Computed values

Crystal; Symmetry; System; Theory; Remark; Result
α-cristobalite SiO2(101) with 4.9 single silanols per nm²; -; band of the torsion of OH bonded to Si (one mode per cell) at the reacting site before the step Hf-O-H* + AlMe3 → Hf-O-AlMe2* + CH4 (earlier: HfCl4 binds at O-H and loses Cl as HCl, then H2O replaces the grafted group's Cl with OH, releasing HCl (three times)), 1.6 nm² cell; r²SCAN+rVV10; such values missed their lab check in r2SCAN+rVV10; harmonic vibrational frequency 814 cm^-1
bare Ru(0001); -; gain peak (mostly the symmetric C-H stretch of CH2 bonded to C and three Ru) in the infrared difference spectrum (after less before, reacting groups only, field normal to the surface, 20 cm-1 line width) of the step ZnEt2 → ZnEt* + Et*, 1.0 nm² cell; r²SCAN+rVV10; "such values missed their lab check in r2SCAN+rVV10; the product may have lower forms"; harmonic vibrational frequency 2374 cm^-1
bixbyite Y2O3; -; aluminum at the yttrium position neighboring hafnium at the yttrium position, charge 0, C1 symmetry, local vibrational mode: the highest of 2 found about its light atoms, mainly a stretch of O-Al; HSE06 at r²SCAN's lattice; its lab check passed, but had no case like this; harmonic frequency 688 cm^-1
(0001)-oriented β-Si3N4 with 6.0 NH2 and 6.0 NH surface species per nm²; -; band of the scissor of NH2 bonded to Si (one mode per cell) at the reacting site before the step N-H* + B2H6 → N-B2H5* + H2, 1.5 nm² cell; rev-vdW-DF2; such values missed their lab check in r2SCAN+rVV10; harmonic vibrational frequency 1479 cm^-1
zinc-blende GaAs; F-43m; N on As's site next to Sn on Ga's site, charge -1, C3v symmetry, local vibrational mode: the only one, 2-fold degenerate; r²SCAN; -; "harmonic frequency 606 cm^-1; ω_harm (64-site cell, 1 k-point) 575 cm^-1; harmonic LVM frequency (defect nitrogen as ¹⁵N instead of ¹⁴N) 587 cm^-1"
hydroxylated (-111)-oriented monoclinic HfO2 surface with 2.3 × 10¹⁴ terminal and 2.3 × 10¹⁴ bridging OH per cm²; -; band of the antisymmetric Hf-O stretch of O bonded to two Hf (one mode per cell) at the reacting site before the step (O)2HfCl2* + H2O → (O)2HfCl(OH)* + HCl (earlier: HfCl4 binds at O-H and loses Cl as HCl, then the grafted group loses Cl as HCl to another O-H), 1.3 nm² cell; r²SCAN+rVV10; such values missed their lab check in r2SCAN+rVV10; "harmonic vibrational frequency 768 cm^-1; harmonic vibrational frequency upon H-to-D isotopic substitution 768 cm^-1"
diamond-cubic Ge; Fd-3m; C on Ge's site next to N on Ge's site, at the measured lattice, charge -1, C3v symmetry, local vibrational mode: the highest of 3, 2-fold degenerate; HSE; the cell may be too small; ω_harm (64-site cell, 1 k-point) 721 cm^-1
bare amorphous InGaZnO4; -; band of the antisymmetric deformation of CH3 bonded to Al (4 modes per cell) at the reacting site before the step AlMe2* → AlMe* + Me* (earlier: AlMe3 monomer dissociates at its bond to Me), 1.2 nm² cell; r²SCAN+rVV10; "such values missed their lab check in r2SCAN+rVV10; one small patch, and a learned potential made the glass"; "intensity-weighted mean harmonic frequency 1439 cm^-1; harmonic vibrational frequency upon H-to-D isotopic substitution 1040 cm^-1"